Simulation summary

Compound & Theory & Remark & Result \\
\hline
Si$_{0.45}$Y$_{0.26}$Mg$_{0.2}$Ti$_{0.09}$O$_{1.67}$ glass & a learned potential & - & density ρ 3.399 g/cc; total atomic number density 76.285 atoms/nm³; cation coordination number (average) 4.988 \\
amorphous Hf61Ti39 oxide & r²SCAN+rVV10 & a learned potential made the glass & density ρ 7.487 g/cc; E-modulus 146.082 GPa; avg. CN of cations 6.130; bond length averaged over all bonds 2.046 Å; formation energy E$_{f}$ -3.566 eV/atom \\
Sb$_{0.23}$Se$_{0.51}$S$_{0.26}$ glass & r²SCAN+rVV10 & a learned potential made the glass & density ρ 4.29 g/cc \\
Al$_{0.4}$Mg$_{0.31}$Si$_{0.29}$O$_{1.49}$ glass & r²SCAN+rVV10 & a learned potential made the glass & density ρ 2.898 g/cc; E-modulus 110.276 GPa; avg. CN of cations 4.483; bond length averaged over all bonds 1.840 Å; formation energy E$_{f}$ -3.077 eV/atom \\
amorphous La42Sc29Al16Hf13 oxynitride with 12% N & r²SCAN+rVV10 & a learned potential made the glass & density ρ 5.658 g/cc; E-modulus 104.451 GPa; avg. CN of cations 5.762; bond length averaged over all bonds 2.260 Å; formation energy E$_{f}$ -3.397 eV/atom \\
Al$_{0.5}$Mg$_{0.4}$Si$_{0.1}$O$_{1.35}$ glass & r²SCAN+rVV10 & a learned potential made the glass & density ρ 2.97 g/cc \\
Ag–Se glass (10 at.% Ag and 90 at.% Se) & r²SCAN+rVV10 & a learned potential made the glass & density ρ 4.837 g/cc; E-modulus 17.256 GPa; ⟨CN⟩ 2.540; bond length averaged over all bonds 2.478 Å; formation energy E$_{f}$ 0.086 eV/atom \\
amorphous Sb43Te57 & r²SCAN+rVV10 & a learned potential made the glass & density ρ 5.870 g/cc; E-modulus 21.053 GPa; ⟨CN⟩ 2.607; bond length averaged over all bonds 2.894 Å; formation energy E$_{f}$ 0.011 eV/atom \\